Calculated properties

r²SCAN gives perovskite LaWN$_{3}$(11-20) surface a surface formation energy of 1.4 J/m^2.
r²SCAN predicts that Ca$_{3}$MgCdO$_{5}$ in Cm has a formation enthalpy of -2.7 eV atom⁻¹.
r2SCAN+rVV10 gives C$_{5}$H$_{6}$O$_{2}$N$_{2}$ in Ibam a formation enthalpy of -0.4 eV atom⁻¹.
r²SCAN gives Y$_{5}$In$_{4}$ in Pnma a formation enthalpy of -0.6 eV atom⁻¹.
r²SCAN gives Zr$_{3}$MoN$_{6}$ in Ia-3 an average volume per atom of 12 Å3/atom.
r²SCAN gives Ta$_{2}$Nb$_{4}$AuBi in Cmcm a bulk modulus B$_{0}$ of 127 GPa.
HSE06 gives Ag$_{15}$Sn$_{2}$P$_{15}$N$_{32}$ in I-4 a formation enthalpy of 0.0 eV atom⁻¹.
r2SCAN+D4 predicts that GeBr$_{2}$ in P-3m1 has a G-modulus of 9 GPa and a tensile modulus of 23 GPa.
r²SCAN gives YZrAl in I4/mmm a formation enthalpy of -0.3 eV atom⁻¹.
r²SCAN predicts that dilute-limit Cu incorporation in Ti$_{2}$NbWC$_{4}$ in P6$_{3}$/mmc has a dilute heat of solution of Cu of 2.89 eV, a ΔH$_{sol}$(Cu) at saturation of 2.89 eV, a V(cell with one Cu solute) − V(pristine cell) of 8.4 Å3 and an excess of the dissolution enthalpy at saturation over its element-referenced value of 0.00 eV.
r²SCAN gives Ta$_{3}$GaSi$_{5}$(130) surface in C2 a surface formation energy of 2.3 J/m^2.
r²SCAN predicts that BaFe$_{8}$CoSi$_{4}$ in I4/mcm (remark: the magnetic order is undecided) has a largest atomic magnetic moment of 2.79 Bohr magnetons, a saturation magnetisation μ_0M_s of 1.34 T, an abs(P(E$_{F}$)) of 33 % and an energetic preference for ferromagnetism over the lowest-lying alternative ordering of 3 meV per magnetic atom.
PBEsol gives WMo$_{2}$ in I4/mmm a bulk modulus B$_{0}$ of 295 GPa.
r²SCAN predicts that Pb$_{4}$Mg$_{2}$Nb$_{3}$SbO$_{20}$ in Cm has an average volume per atom of 12 Å3/atom.
learned potential, on a structure that it relaxed and DFT didn't gives NiMoN$_{2}$(0001) surface in P6$_{3}$/mmc (slab: large) a hydrogen adsorption energy predicted by a machine-learning interatomic potential on a structure optimised by the potential rather than by DFT of -1.50 eV.
r2SCAN+U predicts that ZnNi12O6(OH)10F4 in C2/m has a formation enthalpy of -1.4 eV atom⁻¹.
r²SCAN predicts that the (100) surface of SrAl4O7 in C2/c has a H$_{2}$ adsorption energy ΔE$_{ads}$ in the molecular state from r2SCAN of -0.10 eV.
HISS predicts that ordered Mg$_{0.8}$Zn$_{0.2}$S in P2$_{1}$ has a calculated bandgap energy E$_{g}$ from HISS of 4.90 eV and a calculated smallest vertical gap relative to the band gap E$_{g}$, both from HISS of 0.00 eV.
r2SCAN+rVV10 gives Li$_{2}$CdSiSe$_{4}$(001) surface in I-42m (against: water) (remark: about 1.3 eV more on a face of like energy) an ionisation energy I at the semilocal level of 4.80 eV and a semilocal electron affinity χ = E$_{vac}$ − E$_{C}$ of 2.29 eV.
r²SCAN gives Sr$_{7}$CuPd$_{8}$F$_{48}$ in P-1 a formation enthalpy of -2.4 eV atom⁻¹.
r²SCAN predicts that NaBa$_{4}$Lu$_{3}$H$_{6}$O$_{6}$ in P2$_{1}$/c has an average volume per atom of 16 Å3/atom.
HSE06 predicts that tetragonal NaBaPdAlS4 in I-4, No. 82 (elements: metals) has a minimum anti-site pair energy of 1.13 eV.
r²SCAN gives VNiRh in Imm2 a G-modulus of 77 GPa and a tensile modulus of 209 GPa.
r²SCAN predicts that CrB-type PrNi has a bulk modulus B$_{0}$ of 62 GPa.